| formula | symmetry | system | theory | result |
|---|---|---|---|---|
| Ba2H3NO6 | No. 189 | ε_[0001] = +1%, uniaxial | HSE06@PBE | calculated band gap 4.50 eV |
| intermetallic MnPt6Ni5 | No. 123 | (001) biaxial strain, ε = +2% | PET-OMat-S (machine-learned potential) | volume per atom 13.6 Å3/atom |
| titanium cobalt nickel silicide Ti2Co2NiSi4 | No. 156 | (11-20) biaxial strain, ε = +1.5% | DFT (PBEsol) | unit-cell parameter a 3.772 angstrom; unit-cell edge length c 10.29 angstrom; ρ_calc 5.115 g/cm^3; average distance from each atom to its closest neighbor 2.337 angstrom; shortest Ni nearest-neighbour distance 2.329 angstrom; longest Ni bond length in the first coordination shell 2.533 angstrom |
| mercury zinc sulfide HgZnS2 | No. 186 | ε_[1-100] = +0.75%, uniaxial | r2SCAN meta-GGA | m_e* 0.10 mₑ |